TiGe<sub>2</sub> (Fddd), glide on (011) with slip vector 1/2[01-1], between atomic planes 2.18 Å apart, axes b < a < c / DFT (r2SCAN) / Burgers vector magnitude of the slip 5.046 Å